Simulation summary

DFT (PBEsol) predicts that a neutral Ru antisite on the Si site (RuSi) in RuCo<sub>3</sub>Si<sub>8</sub> (space group No. 69) (24 atoms per supercell, pure elements as reference) has a formation energy of 0.9 eV.
DFT (r2SCAN) gives a neutral Al-on-P antisite (site 2 of 2) in Al5P3Sb2 (space group Imm2) (50-atom cell, from the pure elements) a formation energy of 4.0 eV.
SevenNet-0 (machine-learned potential) predicts that a neutral Ba interstitial (Ba<sub>i</sub>) in Ba<sub>2</sub>Mg<sub>4</sub>GaSn<sub>3</sub> (space group No. 115) (30 atoms per supercell, pure elements as reference) (remark: doubtful: the cell's symmetry or starting geometry may have kept it from a lower structure) has a formation energy of 1.2 eV.
hybrid DFT (HSE06) gives a neutral Al interstitial (Al<sub>i</sub>) in Ga<sub>6</sub>AlPAs<sub>6</sub> (space group No. 160) (42 atoms per supercell, pure elements as reference) (remark: doubtful: it includes the strain energy of another functional's geometry) a formation energy of 3.9 eV.
hybrid DFT (HSE06) gives a neutral In vacancy (VIn) (4-fold site) in MgSnIn<sub>4</sub>Se<sub>8</sub> (space group No. 160) (28 atoms per supercell, pure elements as reference) (remark: doubtful: it includes the strain energy of another functional's geometry) a formation energy of 0.2 eV.
r²SCAN+SOC predicts that a neutral Al antisite on the Zn site (AlZn) in PtZn<sub>2</sub>Al (space group No. 194) (32 atoms per supercell, pure elements as reference) (remark: doubtful: it includes the strain energy of another functional's geometry) has a formation energy of -0.5 eV.
DFT-LDA predicts that a neutral Ga interstitial (Ga<sub>i</sub>) in CsSnGaF<sub>6</sub> (space group No. 1) (27 atoms per supercell, pure elements as reference) (remark: doubtful: it includes the strain energy of another functional's geometry) has a formation energy of 1.7 eV.
DFT (PBEsol) predicts that a neutral Y interstitial (Y<sub>i</sub>) in Y<sub>3</sub>Zn<sub>2</sub>Si<sub>4</sub> (space group No. 12) (27 atoms per supercell, pure elements as reference) has a formation energy of 4.2 eV.